Computed values

NaLi3Ti4B12 (R-3m)
functional: r²SCAN
magnetic moment: 0.0 μB per atom

LiGeB6 (Cmce)
functional: r²SCAN
density: 3.31 g/cm³
cohesive energy: 5.49 eV/atom